Relaxed structures from a DFT study of interstitial H near the interface of ZrO2/SiO2 on Si(001)

They can include metastable forms and reference structures, such as a clean host or a free molecule. Learned potentials proposed many of the starting structures, and made any amorphous part.

A periodic cell (H5O130Si122Zr33, net moment 1 μB), relaxed in r2SCAN:
290
Lattice="10.8885 0 0 0 10.8885 0 1.0815 -0.3679 38.1182" pbc="T T T"
O 2.861 2.732 0.212
Si 4.045 3.852 0.288
O 8.318 8.101 0.277
Si 9.461 9.255 0.278
Si 1.594 1.732 0.422
Si 2.001 7.025 0.38
Si 4.107 9.371 0.426
Si 7.521 1.781 0.53
Si 7.2 6.952 0.517
Si 9.193 3.572 0.604
Si 2.831 0.042 1.628
Si 0.248 8.134 1.571
Si 8.482 0.017 1.729
Si 5.691 2.763 1.658
Si 3.034 5.451 1.746
Si 8.317 5.363 1.823
Si 5.634 8.185 1.771
Si 0.099 2.754 1.876
Si 4.28 1.367 2.982
Si 9.789 6.78 3.014
Si 1.534 9.522 3.015
Si 1.565 4.145 3.085
Si 4.341 6.796 3.15
Si 7.038 9.566 3.061
Si 9.78 1.286 3.211
Si 6.931 4.083 3.174
Si 5.633 0.019 4.408
Si 2.936 2.724 4.399
Si 2.913 8.182 4.418
Si 8.407 8.155 4.394
Si 8.352 2.695 4.474
Si 0.218 5.476 4.468
Si 0.257 10.826 4.516
Si 5.647 5.451 4.555
Si 1.609 1.36 5.808
Si 6.983 1.35 5.81
Si 4.255 4.069 5.825
Si 9.738 4.081 5.803
Si 1.57 6.833 5.808
Si 7.059 6.822 5.824
Si 4.29 9.535 5.787
Si 9.738 9.486 5.819
Si 8.365 -0.017 7.149
Si 2.953 0.008 7.192
Si 0.219 2.716 7.166
Si 5.639 2.719 7.174
Si 8.394 5.439 7.196
Si 2.913 5.458 7.168
Si 0.207 8.148 7.197
Si 5.665 8.179 7.169
Si 9.719 1.349 8.507
Si 1.564 4.103 8.526
Si 7.002 4.072 8.53
Si 4.298 6.798 8.522
Si 1.573 9.518 8.53
Si 7.029 9.532 8.537
Si 4.314 1.37 8.556
Si 9.745 6.797 8.57
Si 5.695 0.015 9.908
Si 11.059 -0.032 9.871
Si 8.351 2.695 9.894
Si 2.955 2.773 9.883
Si 5.651 5.435 9.903
Si 11.099 5.431 9.926
Si 2.953 8.169 9.895
Si 8.369 8.164 9.922
Si 1.562 1.367 11.118
Si 9.687 4.072 11.239
Si 4.355 9.524 11.234
Si 7.029 1.348 11.327
Si 4.32 4.095 11.315
Si 1.587 6.81 11.254
Si 6.991 6.802 11.267
Si 9.708 9.526 11.307
Si 2.967 0.072 12.455
Si 11.063 2.644 12.492
Si 8.339 5.443 12.632
Si 11.112 8.16 12.626
Si 8.332 -0.049 12.744
Si 5.682 2.72 12.709
Si 2.966 5.507 12.652
Si 5.682 8.175 12.677
Si 1.534 4.035 13.759
Si 1.669 9.591 13.794
Si 4.283 1.3 13.977
Si 9.782 1.31 13.981
Si 9.736 6.801 13.977
Si 7.012 4.106 14.09
Si 4.252 6.918 14.088
Si 7.004 9.471 14.2
Si 2.631 2.513 15.126
Si 10.946 5.175 15.132
Si 0.558 0.168 15.227
Si 8.726 2.946 15.269
Si 3.28 8.771 15.285
Si 5.103 10.397 15.295
Si 5.841 5.762 15.37
Si 8.25 7.838 15.515
O 1.566 1.382 15.631
O 9.851 4.069 15.707
O 7.064 6.756 15.794
H 0.86 5.811 16.197
O 3.064 3.311 16.459
O 8.184 2.172 16.591
O 11.213 10.239 16.619
H 5.388 -0.053 16.69
O 2.499 8.655 16.74
O 5.069 5.434 16.755
O 8.927 8.11 16.977
Si 1.298 9.364 17.616
O 6.489 3.611 17.858
Si 2.585 3.376 18.018
O 10.031 5.921 17.978
Si 7.848 2.752 18.083
O 1.064 3.986 18.08
Si 5.306 4.675 18.168
Si 9.791 7.505 18.241
O 11.237 8.234 18.26
O 9.23 3.497 18.53
O 2.654 1.896 18.624
O 3.828 4.209 18.673
Si 10.508 4.519 18.681
O 1.985 10.268 18.752
O 7.382 1.593 19.07
O 5.939 5.615 19.309
Si 2.077 0.761 19.622
O 8.999 7.749 19.644
O 0.571 1.25 19.98
O 6.612 10.144 20.032
O 10.761 4.804 20.229
Si 7.506 0.594 20.337
O 9.107 0.297 20.431
Si 6.396 5.266 20.836
O 2.966 0.592 20.942
Si 10.352 1.046 21.123
O 7.848 4.615 21.06
Si 9.226 8.049 21.242
Zr 5.961 8.885 21.411
O 5.316 4.214 21.466
O 6.382 6.74 21.517
O 10.439 8.994 21.506
O 7.091 1.22 21.75
O 3.269 5.788 21.7
O 4.104 8.27 21.847
O 10.002 2.451 21.904
Zr 9.737 4.492 21.859
O 9.367 6.654 22.112
O 7.896 8.655 22.057
O 2.915 3.169 22.217
Si 3.932 4.413 22.25
O 1.534 7.685 22.223
O 10.936 0.294 22.433
Si 3.018 7.213 22.417
O 5.275 10.389 22.671
Zr 3.255 1.074 22.884
O 11.32 4.795 23.166
Zr 0.684 9.257 23.163
Zr 7.603 6.712 23.37
O 2.566 9.99 23.386
Zr 6.562 0.89 23.672
O 4.95 2.051 23.702
O 1.617 1.807 23.779
O 3.876 4.675 23.89
O 8.873 4.884 23.943
O 6.478 5.11 23.861
Zr 10.444 1.554 24.091
O 8.416 2.018 24.087
O 3.352 7.256 24.085
O 5.88 7.695 24.055
Zr 1.905 3.825 24.211
Zr 4.407 9.26 24.258
O 11.452 7.868 24.734
Zr 10.445 6.033 24.757
O 8.733 7.464 24.851
O 10.663 10.612 24.851
O 6.261 10.137 24.976
Zr 7.522 3.653 25.053
Zr 5.036 6.006 25.06
O 3.773 0.371 25.204
O 11.041 3.117 25.34
O 1.42 5.498 25.459
O 6.591 1.68 25.696
O 5.633 4.096 25.939
O 2.764 3.046 25.969
Zr 4.632 2.271 26.128
Zr 2.091 7.322 26.095
O 3.705 8.751 26.134
O 6.708 6.279 26.416
O 9.853 6.026 26.646
O 8.599 9.719 26.622
O 3.753 6.092 26.657
Zr 8.317 7.555 26.894
Zr 10.497 10.403 26.911
Zr 6.773 10.582 26.896
O 1.499 0.806 26.975
O 8.064 3.705 26.95
O 1.292 9.118 27.023
Zr 3.033 10.46 27.03
O 9.965 1.462 27.098
Zr 1.016 2.76 27.245
O 4.809 0.64 27.527
O 6.463 8.745 27.737
Zr 6.534 4.798 27.923
O 5.104 3.164 28.136
O 1.533 6.698 28.061
O 9.964 7.988 28.166
O 7.398 1.018 28.326
O 10.451 3.921 28.299
O 2.356 3.813 28.447
Zr 8.939 2.471 28.502
O 8.121 6.075 28.586
Zr 3.279 5.706 28.665
Zr 10.086 5.889 28.815
O 5.324 6.079 29.029
O 10.628 10.359 29.027
H 3.577 7.639 29.071
Zr 0.859 8.545 29.132
O 2.711 9.869 29.059
Zr 5.712 1.682 29.393
O 0.932 1.905 29.5
O 7.308 3.411 29.529
Zr 5.608 8.127 29.491
O 5.428 10.472 29.869
O 3.774 1.54 30.071
Zr 2.386 2.996 30.339
O 11.085 6.991 30.304
O 9.284 1.881 30.437
O 2.906 5.139 30.55
O 7.224 8.046 30.561
Zr 10.918 0.515 30.749
Zr 3.613 10.388 30.716
O 9.566 4.652 30.919
O 0.953 9.396 31.068
O 4.47 8.533 31.187
O 5.863 2.524 31.426
Zr 7.935 3.274 31.535
O 1.963 0.91 31.804
O 1.074 3.711 31.841
Si 10.594 4.52 32.142
Si 7.649 8.397 32.07
O 3.527 3.409 32.262
O 7.091 4.964 32.282
O 9.14 7.9 32.344
Zr 11.136 7.913 32.302
O 7.442 9.972 32.394
O 9.885 0.076 32.455
O 2.411 7.244 32.478
Zr 2.527 5.212 32.641
Si 4.847 2.617 32.688
O 7.837 1.725 32.797
O 11.219 5.844 32.814
Si 8.394 0.238 33.049
O 6.523 7.617 33.034
O 3.168 9.869 32.961
O 4.268 1.145 33.105
Si 2.744 0.517 33.188
O 4.736 5.958 33.181
Zr 4.073 8.003 33.186
O 9.801 3.61 33.277
Si 6.38 5.959 33.303
O 5.454 3.322 34.044
O 11.171 8.718 34.153
O 1.917 0.829 34.512
O 2.407 5.198 34.632
O 8.215 0.045 34.684
O 7.172 5.81 34.736
Si 9.992 3.444 34.914
O 3.399 7.619 35.08
O 11.514 2.916 35.32
O 8.819 2.481 35.448
O 9.622 4.893 35.526
O 9.238 7.453 35.483
Si 1.961 1.988 35.637
O 3.499 2.557 35.571
Si 5.125 2.803 35.553
Si 2.419 6.45 35.642
Si 10.738 8.121 35.563
Si 7.818 1.226 35.704
O 6.209 1.579 35.736
Si 8.47 6.04 35.676
O 11.803 6.977 35.983
O 5.448 3.801 36.823
O 10.781 9.214 36.818
O 1.867 1.279 37.11
O 2.843 5.856 37.119
O 8.17 0.751 37.219
O 7.852 5.978 37.194
H 5.838 9.571 37.336
H 10.793 3.663 37.422
O 4.106 7.862 38.102

A periodic cell (H5O130Si122Zr33, net moment 1 μB), relaxed in r2SCAN:
290
Lattice="10.8885 0 0 0 10.8885 0 1.0815 -0.3679 38.1182" pbc="T T T"
O 2.866 2.735 0.156
O 8.324 8.118 0.217
Si 4.045 3.86 0.297
Si 9.467 9.275 0.29
Si 1.602 1.74 0.43
Si 2.004 7.044 0.402
Si 4.103 9.383 0.433
Si 7.206 6.976 0.513
Si 7.52 1.806 0.586
Si 9.191 3.583 0.624
Si 2.831 0.053 1.627
Si 0.246 8.149 1.567
Si 8.487 0.025 1.736
Si 5.681 2.784 1.669
Si 3.037 5.462 1.74
Si 8.313 5.388 1.814
Si 5.637 8.198 1.76
Si 0.11 2.767 1.871
Si 4.276 1.38 2.992
Si 9.787 6.797 3.02
Si 1.535 9.535 3.018
Si 1.567 4.159 3.091
Si 4.347 6.806 3.148
Si 7.036 9.576 3.066
Si 9.79 1.299 3.213
Si 6.932 4.106 3.178
Si 5.631 0.029 4.404
Si 2.933 2.738 4.396
Si 2.916 8.191 4.407
Si 8.405 8.168 4.39
Si 8.353 2.709 4.461
Si 0.218 5.491 4.461
Si 0.26 10.838 4.514
Si 5.649 5.468 4.554
Si 1.609 1.373 5.811
Si 6.984 1.365 5.803
Si 4.254 4.082 5.823
Si 9.736 4.093 5.798
Si 1.571 6.847 5.805
Si 7.06 6.838 5.827
Si 4.287 9.544 5.786
Si 9.737 9.5 5.817
Si 8.362 -0.003 7.138
Si 2.952 0.017 7.184
Si 0.215 2.728 7.156
Si 5.638 2.73 7.162
Si 8.394 5.45 7.187
Si 2.911 5.471 7.158
Si 0.206 8.159 7.187
Si 5.662 8.191 7.162
Si 4.315 1.379 8.549
Si 9.717 1.36 8.503
Si 1.562 4.115 8.517
Si 7 4.082 8.524
Si 4.294 6.808 8.519
Si 1.569 9.528 8.526
Si 7.028 9.546 8.53
Si 9.744 6.807 8.563
Si 5.692 0.023 9.896
Si 11.055 -0.023 9.859
Si 8.346 2.705 9.881
Si 2.953 2.782 9.864
Si 5.647 5.444 9.89
Si 11.096 5.441 9.912
Si 2.948 8.177 9.885
Si 8.366 8.176 9.906
Si 1.56 1.379 11.104
Si 9.682 4.082 11.227
Si 1.582 6.817 11.248
Si 4.351 9.534 11.227
Si 7.024 1.356 11.318
Si 4.315 4.101 11.303
Si 6.988 6.814 11.254
Si 9.703 9.534 11.298
Si 2.964 0.083 12.435
Si 11.057 2.652 12.467
Si 2.96 5.509 12.636
Si 8.337 5.458 12.61
Si 11.105 8.169 12.612
Si 8.324 -0.042 12.73
Si 5.673 2.724 12.691
Si 5.676 8.179 12.663
Si 1.526 4.036 13.748
Si 1.664 9.604 13.778
Si 4.275 1.306 13.969
Si 9.78 1.321 13.963
Si 9.729 6.812 13.971
Si 7.009 4.117 14.064
Si 4.248 6.914 14.078
Si 6.995 9.478 14.192
Si 2.618 2.51 15.105
Si 10.936 5.178 15.111
Si 0.551 0.177 15.2
Si 8.723 2.965 15.227
Si 5.84 5.761 15.345
Si 3.268 8.764 15.257
Si 5.085 10.393 15.281
Si 8.232 7.841 15.499
O 1.561 1.382 15.649
O 9.842 4.079 15.717
O 7.05 6.759 15.804
H 0.842 5.804 16.192
O 3.048 3.323 16.445
O 8.167 2.191 16.555
O 11.187 10.234 16.596
H 5.36 -0.062 16.681
O 2.47 8.629 16.717
O 5.091 5.408 16.75
O 8.897 8.098 16.988
Si 1.27 9.348 17.569
O 6.473 3.571 17.93
Si 2.58 3.373 17.994
O 10.02 5.91 18.008
Si 7.85 2.725 18.05
O 1.058 3.971 18.114
Si 5.296 4.656 18.157
Si 9.769 7.498 18.231
O 11.207 8.241 18.268
O 9.218 3.473 18.544
O 2.671 1.889 18.605
O 3.815 4.205 18.674
Si 10.493 4.499 18.676
O 1.965 10.249 18.717
O 7.431 1.516 19.01
O 5.913 5.595 19.327
Si 2.076 0.742 19.561
O 8.979 7.718 19.66
O 0.58 1.256 19.947
O 6.65 10.078 19.99
O 10.716 4.768 20.247
Si 7.532 0.538 20.278
O 9.13 0.247 20.44
Si 6.356 5.194 20.836
O 2.96 0.542 20.893
Si 10.38 1.017 21.092
O 7.805 4.548 21.103
Si 9.164 7.991 21.256
Zr 5.937 8.802 21.315
O 5.275 4.138 21.463
O 6.324 6.642 21.577
O 10.342 8.958 21.594
O 7.089 1.181 21.683
O 3.214 5.721 21.709
O 10.01 2.404 21.912
Zr 9.702 4.458 21.858
O 4.087 8.2 21.909
O 9.303 6.599 22.135
O 7.817 8.576 22.064
O 2.831 3.102 22.155
Si 3.865 4.321 22.194
O 1.49 7.644 22.201
O 11.012 0.268 22.39
Si 2.965 7.151 22.413
O 5.344 10.265 22.605
Zr 3.184 1.007 22.825
O 11.284 4.818 23.18
Zr 11.543 9.209 23.167
O 2.548 9.927 23.336
Zr 7.548 6.63 23.395
Zr 6.59 0.824 23.583
O 4.942 1.962 23.617
O 1.601 1.782 23.81
O 3.849 4.526 23.86
Zr 10.418 1.522 24.023
O 8.838 4.847 23.995
O 6.456 5.012 23.992
O 8.404 1.966 24.067
O 3.28 7.158 24.085
O 5.819 7.577 24.115
Zr 1.829 3.801 24.194
Zr 4.401 9.184 24.197
O 11.411 7.832 24.75
Zr 10.409 6.001 24.8
O 10.624 10.602 24.837
O 8.661 7.425 24.892
Zr 4.909 5.886 25.014
O 6.253 10.115 24.951
O 3.748 0.295 25.085
Zr 7.484 3.569 25.136
O 10.963 3.101 25.303
O 1.363 5.475 25.531
O 6.579 1.667 25.631
Zr 4.479 2.166 25.795
O 2.671 3.086 25.978
O 5.596 4.077 26.148
Zr 2.092 7.329 26.119
O 3.705 8.738 26.105
O 6.493 6.497 26.53
O 3.729 6.059 26.625
O 9.815 6.054 26.715
O 8.61 9.782 26.667
Zr 6.757 -0.2 26.844
H 6 7.237 26.947
Zr 8.405 7.664 26.917
Zr 10.535 10.462 26.914
O 1.468 0.823 27.004
O 8.004 3.817 27.022
O 1.273 9.148 26.994
Zr 3.067 10.509 26.988
O 9.928 1.509 27.133
Zr 0.938 2.777 27.213
O 4.811 0.785 27.482
O 6.449 8.828 27.699
Zr 6.465 4.841 28.08
O 1.83 6.856 28.175
O 9.992 7.992 28.168
O 7.311 1.141 28.315
O 10.401 3.965 28.325
O 2.253 3.786 28.441
Zr 8.914 2.512 28.548
Zr 3.343 5.499 28.639
O 8.031 6.206 28.638
O 4.88 3.682 28.713
Zr 9.971 5.9 28.91
O 5.212 6.417 28.974
O 2.846 9.635 28.981
O 10.64 10.366 29.041
Zr 0.884 8.556 29.131
Zr 5.612 1.803 29.361
O 0.873 1.919 29.54
O 7.312 3.486 29.555
Zr 5.78 8.361 29.591
O 5.423 10.505 29.898
O 3.694 1.473 29.993
Zr 2.361 2.986 30.345
O 11.057 7.017 30.294
O 9.242 1.88 30.459
O 2.839 5.162 30.526
O 7.414 8.222 30.565
Zr 3.545 10.344 30.688
Zr 10.904 0.518 30.77
O 9.572 4.672 30.919
O 1.047 9.413 31.05
O 4.416 8.475 31.099
O 5.872 2.468 31.422
Zr 7.935 3.251 31.587
O 1.967 0.908 31.798
O 1.075 3.696 31.865
Si 10.601 4.527 32.15
Si 7.729 8.427 32.139
O 3.563 3.421 32.196
O 7.074 4.957 32.248
Zr 11.199 7.926 32.333
O 9.195 7.887 32.41
O 9.889 0.075 32.47
O 2.43 7.241 32.477
O 7.46 9.972 32.513
Si 4.857 2.613 32.69
Zr 2.545 5.202 32.656
O 7.844 1.724 32.844
O 11.244 5.854 32.795
O 3.2 9.868 32.912
O 6.532 7.605 32.959
Si 8.421 0.251 33.127
O 4.263 1.154 33.101
Si 2.754 0.513 33.187
O 4.749 5.961 33.174
Zr 4.088 7.995 33.202
O 9.78 3.628 33.267
Si 6.395 5.954 33.291
O 5.453 3.334 34.031
O 11.21 8.748 34.148
O 1.922 0.808 34.505
O 2.425 5.217 34.623
O 8.279 0.075 34.75
O 7.212 5.835 34.697
Si 9.998 3.462 34.925
O 3.414 7.621 35.049
O 11.52 2.91 35.274
O 8.804 2.527 35.449
O 9.258 7.486 35.442
O 3.496 2.561 35.522
O 9.656 4.933 35.493
Si 1.964 1.977 35.638
Si 5.125 2.812 35.56
Si 10.753 8.158 35.573
O 6.213 1.586 35.705
Si 8.498 6.073 35.673
Si 2.429 6.458 35.659
Si 7.826 1.26 35.753
O 11.814 6.994 35.943
O 5.449 3.812 36.811
O 10.807 9.239 36.814
O 1.873 1.28 37.099
O 2.853 5.877 37.117
O 7.866 6.006 37.169
O 8.164 0.798 37.254
H 5.831 9.583 37.336
H 10.757 3.637 37.413
O 4.104 7.877 38.078

A periodic cell (H5O130Si122Zr33, net moment 1 μB), relaxed in r2SCAN:
290
Lattice="10.8885 0 0 0 10.8885 0 1.0815 -0.3679 38.1182" pbc="T T T"
O 2.863 2.747 0.161
O 8.323 8.128 0.215
Si 4.038 3.877 0.306
Si 9.459 9.292 0.292
Si 1.594 1.759 0.437
Si 1.993 7.059 0.416
Si 4.098 9.393 0.44
Si 7.195 6.996 0.514
Si 7.511 1.817 0.584
Si 9.184 3.594 0.628
Si 2.824 0.066 1.629
Si 0.238 8.168 1.574
Si 8.479 0.038 1.738
Si 5.676 2.796 1.673
Si 3.03 5.474 1.749
Si 8.303 5.402 1.811
Si 5.632 8.212 1.771
Si 0.103 2.78 1.88
Si 4.273 1.388 2.994
Si 9.782 6.805 3.02
Si 1.533 9.546 3.024
Si 1.565 4.167 3.1
Si 7.036 9.587 3.074
Si 9.786 1.306 3.217
Si 6.931 4.116 3.18
Si 4.346 6.814 3.155
Si 5.629 0.038 4.409
Si 2.933 2.744 4.401
Si 2.915 8.199 4.412
Si 8.405 8.175 4.395
Si 0.258 -0.042 4.52
Si 8.352 2.716 4.464
Si 0.214 5.5 4.465
Si 5.649 5.474 4.56
Si 1.612 1.377 5.816
Si 6.986 1.37 5.807
Si 4.257 4.084 5.828
Si 9.738 4.097 5.802
Si 7.062 6.841 5.832
Si 1.572 6.851 5.808
Si 4.29 9.549 5.79
Si 9.739 9.502 5.822
Si 8.365 0 7.14
Si 2.955 0.02 7.189
Si 0.219 2.731 7.16
Si 5.642 2.732 7.168
Si 2.913 5.473 7.161
Si 8.398 5.452 7.192
Si 0.21 8.162 7.193
Si 5.666 8.194 7.166
Si 9.724 1.359 8.504
Si 1.569 4.114 8.522
Si 7.007 4.082 8.529
Si 4.3 6.807 8.52
Si 1.577 9.527 8.53
Si 7.034 9.546 8.534
Si 4.322 1.377 8.555
Si 9.752 6.806 8.568
Si 5.699 0.019 9.903
Si 11.063 -0.024 9.861
Si 8.356 2.702 9.883
Si 2.962 2.781 9.868
Si 5.654 5.443 9.892
Si 11.105 5.438 9.918
Si 2.957 8.174 9.889
Si 8.374 8.174 9.909
Si 1.573 1.372 11.106
Si 9.696 4.072 11.231
Si 4.361 9.524 11.235
Si 7.037 1.351 11.321
Si 4.326 4.099 11.306
Si 1.595 6.812 11.254
Si 6.998 6.81 11.255
Si 9.715 9.53 11.3
Si 2.972 0.072 12.439
Si 11.077 2.644 12.472
Si 8.347 5.45 12.606
Si 2.975 5.505 12.644
Si 11.118 8.165 12.614
Si 8.339 -0.049 12.732
Si 5.685 2.719 12.691
Si 5.689 8.169 12.672
Si 1.548 4.025 13.756
Si 1.678 9.591 13.79
Si 4.292 1.294 13.964
Si 9.802 1.307 13.964
Si 9.744 6.798 13.963
Si 7.022 4.11 14.063
Si 4.266 6.901 14.093
Si 7.015 9.469 14.195
Si 2.641 2.493 15.11
Si 10.953 5.169 15.109
Si 0.569 0.162 15.217
Si 8.742 2.956 15.212
Si 3.293 8.758 15.264
Si 5.108 10.387 15.28
Si 5.859 5.744 15.363
Si 8.254 7.824 15.492
O 1.577 1.373 15.649
O 9.857 4.07 15.711
O 7.066 6.751 15.808
H 0.857 5.802 16.186
O 8.181 2.173 16.531
O 3.089 3.279 16.459
O 11.222 10.232 16.623
H 5.378 -0.062 16.679
O 2.51 8.634 16.731
O 5.131 5.38 16.777
O 8.94 8.068 16.972
Si 1.305 9.336 17.591
O 6.481 3.509 17.943
Si 7.871 2.682 18.034
Si 2.603 3.327 18.004
O 10.056 5.871 17.998
O 1.076 3.924 18.094
Si 5.317 4.606 18.176
Si 9.81 7.461 18.211
O 11.246 8.205 18.256
O 9.232 3.438 18.532
O 2.683 1.851 18.63
O 3.831 4.168 18.685
Si 10.516 4.454 18.663
O 1.989 10.215 18.762
O 7.478 1.442 18.964
O 5.941 5.521 19.361
Si 2.108 0.71 19.611
O 9.013 7.674 19.635
O 0.614 1.213 20.012
O 6.693 10.013 19.962
Si 7.582 0.471 20.236
O 10.752 4.709 20.234
O 9.174 0.174 20.409
O 2.983 0.531 20.948
Si 6.394 5.132 20.869
Si 10.386 0.956 21.124
O 7.851 4.509 21.138
Si 9.247 7.942 21.223
Zr 6.007 8.744 21.303
O 5.328 4.079 21.525
O 10.463 8.875 21.522
O 7.156 1.133 21.637
O 6.37 6.602 21.576
O 3.326 5.666 21.839
O 10.013 2.348 21.927
Zr 9.768 4.399 21.862
O 4.149 8.171 21.981
O 7.901 8.537 22.03
O 9.379 6.554 22.11
O 2.865 3.092 22.246
Si 3.957 4.261 22.331
O 1.559 7.565 22.261
O 10.931 0.186 22.449
Si 3.041 7.103 22.488
O 5.436 10.211 22.583
Zr 3.184 1.026 22.899
O 11.333 4.741 23.201
Zr 0.693 9.155 23.166
Zr 7.621 6.594 23.362
O 2.567 9.885 23.361
Zr 6.654 0.81 23.53
O 5.038 1.935 23.509
O 1.522 1.729 23.812
O 3.951 4.43 24.011
O 8.888 4.843 23.998
O 6.499 4.992 23.954
Zr 10.401 1.462 24.087
O 8.409 1.989 24.064
O 5.921 7.589 24.117
Zr 4.459 9.161 24.141
O 3.375 7.135 24.151
Zr 1.872 3.705 24.28
Zr 10.503 5.969 24.76
O 8.783 7.429 24.816
O 11.486 7.804 24.764
O 6.235 10.135 24.941
O 10.541 10.526 24.895
O 3.729 0.351 25.062
Zr 7.553 3.607 25.136
Zr 5.059 5.926 25.105
O 10.953 3.053 25.377
O 1.429 5.453 25.547
O 6.584 1.682 25.604
Zr 4.481 2.323 25.592
O 2.648 3.006 26.104
O 5.643 4.063 26.132
Zr 2.152 7.307 26.13
O 3.76 8.771 26.103
O 6.686 6.383 26.485
O 9.847 5.996 26.675
O 3.8 6.062 26.669
Zr 6.709 -0.045 26.789
Zr 8.406 7.515 26.812
O 8.439 9.7 26.797
O 1.41 0.76 27.003
O 8.018 3.784 27.044
H 5.23 8.612 27.019
O 1.316 9.139 26.981
Zr 10.437 10.332 26.953
Zr 3.044 10.547 26.95
O 9.848 1.401 27.174
Zr 0.918 2.72 27.287
O 4.711 0.935 27.413
O 5.925 8.996 27.604
Zr 6.508 4.947 28.038
O 10.071 8.005 28.057
O 1.869 6.852 28.183
O 10.379 3.936 28.349
O 7.227 1.161 28.357
Zr 8.874 2.501 28.549
O 2.198 3.825 28.496
O 8.106 6.215 28.646
O 4.876 3.774 28.678
Zr 3.386 5.484 28.665
Zr 10.036 5.901 28.878
O 5.23 6.475 29.018
O 2.877 9.683 28.952
Zr 0.922 8.558 29.111
O 10.631 10.342 29.068
Zr 5.548 1.906 29.35
O 0.867 1.905 29.528
O 7.289 3.507 29.558
Zr 5.655 8.416 29.642
O 5.354 10.576 29.929
O 3.652 1.55 30.013
O 11.067 7.043 30.276
Zr 2.305 3.03 30.385
O 9.235 1.894 30.464
O 7.366 8.328 30.491
O 2.843 5.197 30.557
Zr 3.486 10.421 30.693
Zr 10.876 0.528 30.769
O 9.555 4.705 30.922
O 1.094 9.44 31.039
O 4.342 8.514 31.117
O 5.831 2.528 31.423
Zr 7.909 3.29 31.571
O 1.935 0.952 31.818
O 1.038 3.743 31.892
Si 7.707 8.481 32.073
O 3.52 3.457 32.232
Si 10.563 4.577 32.168
O 7.05 4.989 32.245
O 9.179 7.944 32.323
Zr 11.183 7.975 32.321
O 9.869 0.086 32.473
O 2.402 7.285 32.508
O 7.433 10.014 32.492
Si 4.829 2.658 32.703
Zr 2.516 5.245 32.671
O 7.825 1.759 32.828
O 11.211 5.908 32.802
O 6.524 7.641 32.894
O 3.176 9.914 32.935
Si 8.395 0.285 33.117
O 4.24 1.194 33.11
Si 2.731 0.558 33.206
O 4.731 6.017 33.187
Zr 4.049 8.039 33.239
O 9.749 3.677 33.285
Si 6.38 6.004 33.273
O 5.435 3.371 34.043
O 11.178 8.777 34.143
O 1.895 0.852 34.52
O 2.405 5.249 34.638
O 8.246 0.108 34.739
O 7.188 5.899 34.685
Si 9.97 3.5 34.938
O 3.385 7.656 35.079
O 11.497 2.953 35.287
O 9.232 7.525 35.436
O 3.475 2.601 35.533
O 8.783 2.554 35.456
O 9.621 4.967 35.511
Si 5.105 2.846 35.569
Si 10.729 8.189 35.571
O 6.191 1.616 35.712
Si 1.942 2.021 35.652
Si 8.467 6.115 35.674
Si 2.399 6.485 35.678
Si 7.803 1.287 35.754
O 11.784 7.022 35.945
O 5.436 3.842 36.822
O 10.79 9.267 36.815
O 1.856 1.315 37.109
O 2.82 5.898 37.133
O 7.831 6.048 37.167
O 8.149 0.814 37.251
H 5.828 9.589 37.343
H 10.756 3.648 37.42
O 4.102 7.882 38.086
